Simulation summary

formula, space group, case, method, remark, result, lab value
monoclinic Na₂LaSbTe₄, No. 10, -, PBEsol, doubtful, average ε∞ 10.79; polarization-averaged long-wavelength refractive index 3.284, -
hexagonal MgSi₅, No. 187, -, HSE06, -, volume per atom 15.3 A^3/atom, -
AlRhF6, R-3, -, PET-MAD-S 1.6+D3(BJ) (machine-learned potential), -, "speed of sound (shear waves, polycrystal) 3.289 km/s; Debye temperature from elastic constants 485.5 K", -
hexagonal Pd₂Ge, No. 189, "biaxial ε∥ = +2%, (0001) plane", AM05, -, density of states N(E) averaged over approximately EF ± 0.2 eV 0.247 states/eV per atom, -
rhombohedral PdAgN₂, No. 166, -, HSE06, -, volume per atom 12.4 A^3/atom, -
CV2, P-3m1, +5.4% shear strain between [0001] and [1-100], LDA, -, density of states N(E) averaged over approximately EF ± 0.2 eV 0.536 states/eV per atom; average band velocity magnitude at EF 2.860 10⁵ m/s; E_strained − E_unstrained -2.004 meV/atom; shear component of the stress tensor -0.661 GPa, -
rhombohedral BaCaF₂, No. 166, -, PET-MAD-S 1.6 (machine-learned potential), -, "elastic modulus C44 22.31 GPa; Poisson's ratio from the Hill-averaged bulk and shear moduli 0.260; polycrystalline longitudinal elastic wave velocity vl 4.656 km/s; speed of sound (shear waves, polycrystal) 2.651 km/s; Debye temperature from elastic constants 293.8 K", -
tetragonal AgGaSe₂, No. 115, lattice fixed to that of AgAlSe₂, B1WC, -, calculated lowest direct bandgap 0.874 eV, unstrained AgGaSe2 (I-42d): band gap 1.8 eV
AgInCl4, I-4, on the lattice of NaInCl4, PBEsol, -, wavenumber of the lowest-lying optical phonon at the Brillouin zone centre (negative if imaginary) 24.94 cm^-1, -
orthorhombic Fr₂CuAgTiS₄, No. 21, +1% uniaxial deformation along [010], PBEsol, -, volume per atom 26.1 A^3/atom, -
tetragonal Be₂SnGeP₄, No. 82, "biaxial ε∥ = -0.5%, (001) plane", HSE06, without LO-TO splitting, ω_max(Γ) 615 cm^-1, -
monoclinic Ba₂ZnO₂Br₂, No. 12, -, PBEsol, -, calculated Eg 3.76 eV, -